{"formula": "ordered Hf0.5Zr0.5O2", "sg": "Pc, No. 7", "case": "fluorine at the oxygen position (FO), O position, neighbour shell 1 Hf + 2 Zr averaging 2.11 Å, spin moment 1 μB at q = 0, 0 μB at q = -1", "xc": "HISS", "remark": "the host also self-traps holes; such values missed their lab check", "vertical emission energy for radiative hole capture at charge state -1 [eV]": 4.75}
{"formula": "beta-Ga2O3", "sg": "C2/m, No. 12", "case": "potassium at the gallium position (KGa), Ga site, CN = 4 (O), d_avg = 1.84 Å, M = 4 μB (q = +2), 3 μB (q = +1), metastable at q = +1", "xc": "HISS", "remark": "the same atoms are lower as another defect; the spin is unsure; such values missed their lab check", "vertical luminescence energy for conduction-band electron capture, initial defect charge +2 [eV]": 3.09}
{"formula": "m-ZrO2", "case": "niobium at the zirconium position (NbZr), M_tot = 0 μ_B at q = +1, M_tot = 1 μ_B at q = 0", "xc": "HSE06 hybrid DFT", "remark": "the host also self-traps holes; such energies were too low in their lab check", "vertical emission energy for radiative hole capture at charge state 0 [eV]": 2.92, "vertical optical ionization energy, hole to the valence band, initial charge state +1 [eV]": 4.73}
{"formula": "diamond cubic Si", "sg": "Fd-3m, No. 227", "case": "complex formed by a sulfur substitutional and a carbon substitutional (SSi–CSi), M_tot = 1 μ_B at q = +1, M_tot = 0 μ_B at q = 0", "xc": "HISS", "remark": "such values missed their lab check", "vertical luminescence energy for conduction-band electron capture, initial defect charge +1 [eV]": 0.58, "vertical absorption energy for exciting an electron from the defect at charge 0 to the conduction band [eV]": 0.90, "vertical emission energy for radiative hole capture at charge state 0 [eV]": 0.52, "vertical optical ionization energy, hole to the valence band, initial charge state +1 [eV]": 0.84}
{"formula": "4H-SiC", "case": "complex formed by a vacancy on the carbon sublattice and phosphorus at the silicon position (VC–PSi), carbon and silicon sites both quasi-cubic, net magnetic moments of 1 and 0 μB for charge states +2 and +1 respectively, charge state +1 in a metastable configuration", "xc": "DD-r2SCAN", "remark": "such values missed their lab check", "vertical luminescence energy for conduction-band electron capture, initial defect charge +2 [eV]": 1.88, "vertical absorption energy for exciting an electron from the defect at charge +1 to the conduction band [eV]": 2.80, "vertical emission energy for radiative hole capture at charge state +1 [eV]": 0.70, "vertical optical ionization energy, hole to the valence band, initial charge state +2 [eV]": 1.62}
{"formula": "C", "sg": "Fd-3m", "case": "Tc on C's site, net spin 1 μB at charge 0 and 0 μB at charge -1", "xc": "DD-r2SCAN", "remark": "such values missed their lab check", "vertical luminescence energy for conduction-band electron capture, initial defect charge 0 [eV]": 2.42, "vertical absorption energy for exciting an electron from the defect at charge -1 to the conduction band [eV]": 2.49, "vertical emission energy for radiative hole capture at charge state -1 [eV]": 3.10, "vertical optical ionization energy, hole to the valence band, initial charge state 0 [eV]": 3.16}
{"formula": "monoclinic HfO2", "sg": "P21/c", "case": "Si on Hf's site next to W on Hf's site, net spin 1 μB at charge +1 and 2 μB at charge 0, in a metastable form at charge 0", "xc": "HSE06 hybrid DFT", "remark": "such energies were too low in their lab check", "vertical luminescence energy for conduction-band electron capture, initial defect charge +1 [eV]": 0.74, "vertical absorption energy for exciting an electron from the defect at charge 0 to the conduction band [eV]": 2.69}